Simulation summary

Al4CdP4Se [R3m] | r²SCAN (remark: signs depend on the cell's orientation) | ionic Pockels tensor component r33^ion 0.38 pm/V | ionic Pockels tensor component r22^ion -0.20 pm/V | ionic Pockels tensor component r51^ion -0.05 pm/V | ionic Pockels tensor component r13^ion -0.25 pm/V
Au2HfIn [Fm-3m] | r²SCAN | ħΩ_p 5.7 eV | root-mean-square Fermi velocity 0.94 ×10⁶ m/s | DOS at EF summed over both spin channels 0.27 per eV per atom | dimensionless electron–phonon coupling (EPC) strength λ 0.47 | transport electron-phonon coupling constant 0.52 | phonon energy at 50% of the integrated transport EPC strength λtr 6.0 meV
Ca4SbNTe [Cmcm] | r²SCAN+rVV10 | Ca a-axis RMS displacement at 298 K 0.099 Å | root mean square displacement (RMSD) of Ca along the crystallographic b axis at 298 K 0.098 Å | √⟨u_c²⟩ of Ca at 298 K 0.100 Å | Sb a-axis RMS displacement at 298 K 0.093 Å | root mean square displacement (RMSD) of Sb along the crystallographic b axis at 298 K 0.085 Å | √⟨u_c²⟩ of Sb at 298 K 0.093 Å
In3AsSe6 [P-1] | r²SCAN and r²SCAN+rVV10 | εs 16